Calculated properties

PBE predicts that the (11-20) ordered Cd₀.₅Hg₀.₅Te surface in #156 (11.7 Å thick layer) has a nearest-neighbor distance averaged over all atoms of 2.819 angstrom, a film thickness (nucleus to nucleus) of 9.750 angstrom and a minimum interatomic distance of 2.775 angstrom.
PBE gives the (0001) surface of alpha-quartz GeO2 in P3121 (7.7 Å film) a nearest-neighbor distance averaged over all atoms of 1.771 angstrom, a film thickness (nucleus to nucleus) of 5.624 angstrom and a minimum interatomic distance of 1.742 angstrom.
LDA predicts that the (11-20) Cd1 F1 P1 Zn1 surface in #187 (4.0 Å thick layer) has a nearest-neighbor distance averaged over all atoms of 2.241 angstrom, a film thickness (nucleus to nucleus) of 2.830 angstrom and a minimum interatomic distance of 2.239 angstrom.
r2SCAN predicts that the (110) surface of chalcopyrite AgInSe2 in I-42d (8.6 Å film) has a nearest-neighbor distance averaged over all atoms of 2.565 angstrom, a film thickness (nucleus to nucleus) of 7.503 angstrom and a minimum interatomic distance of 2.496 angstrom.
PBE predicts that the (100) surface of MnFeGe4 in I422 (11.9 Å film) has a nearest-neighbor distance averaged over all atoms of 2.446 angstrom, a film thickness (nucleus to nucleus) of 11.01 angstrom and a minimum interatomic distance of 2.367 angstrom.
PBEsol gives the (100) surface of GaPO4 in I-4 (4.9 Å film) a nearest-neighbor distance averaged over all atoms of 1.582 angstrom, a film thickness (nucleus to nucleus) of 4.326 angstrom and a minimum interatomic distance of 1.464 angstrom.
PBE predicts that the (11-20) ordered Hf₀.₅Ti₀.₅C surface in #166 (4.8 Å thick layer) has a nearest-neighbor distance averaged over all atoms of 2.172 angstrom, a film thickness (nucleus to nucleus) of 3.134 angstrom and a minimum interatomic distance of 2.131 angstrom.
PBEsol gives the (11-20) surface of InGaO3 in R3c (5.3 Å film) a nearest-neighbor distance averaged over all atoms of 1.954 angstrom, a film thickness (nucleus to nucleus) of 4.339 angstrom and a minimum interatomic distance of 1.871 angstrom.